HfZrBr₈ in P2, no. 3 was studied in PBE+D3(BJ) (remark: doubtful), where its hole eff. mass (directional harmonic avg.) equals 1.311 m_0.
pyrite-type PdS2 in Pa-3 was studied in PBE (remark: doubtful: the average over energy may be far from the value at the Fermi level itself, and can even change the other way), where its density of states within about 0.4 eV of the Fermi energy equals 0.568 states/eV per atom.
Within HSE06@PBE, GeSi₂N₄ in P2₁/m, no. 11 is found to have a theoretical band gap of 5.32 eV.
A (1 1 0)-oriented surface of NbWCr₂N₂ in P4mm, no. 99 (film thickness 4.2 Å) was studied in PBE (remark: doubtful), where its specific surface energy equals 1.87 J m⁻².
Within rVV10, Bi_Te in Hf₂S₂SeTe in P3m1, no. 156 (site fraction 1/4) is found to have a substitution energy E_sub of 1.31 eV.
iron phosphorus trisulfide (FePS₃) in C2/m, no. 12 was studied in LDA, where its net spin moment equals 0.71 μB per atom.
A (0 0 1)-oriented surface of trirutile lithium hexafluorotitanate (film thickness 9.1 Å) was studied in r²SCAN+D3(BJ)-ATM, where its theoretical smallest direct gap equals 5.249 eV.
Within LAK, a (0 0 1)-oriented surface of nickel(II) tungstate (NiWO₄) in P2/c, no. 13 (film thickness 7.4 Å) (remark: doubtful: it includes the strain energy of another functional's geometry) is found to have a specific surface energy of 1.34 J m⁻².
A (1 1 0)-oriented surface of zircon-type ZrSiO₄ (film thickness 7.0 Å) was studied in PBEsol, where its electron affinity χ equals 3.58 eV.
Zn substituting for Al in rhombohedral BiAlO3 in R3c (1 in 8) was studied in PBEsol, where its lattice constant a equals 5.402 Å, its lattice parameter c equals 13.31 Å, its average bond length at the dopant site (6 nearest neighbors) equals 2.070 Å and its volumetric strain based on volume per atom equals 1.953 %.
Within LDA, a (0 0 1)-oriented surface of cubic copper diselenide (film thickness 9.0 Å) is found to have a specific surface energy of 0.39 J m⁻².
Within PBE, a (112̄0)-oriented surface of MgZnO₂ in P6̄m2, no. 187 (film thickness 3.5 Å) is found to have an electron affinity χ of 3.37 eV.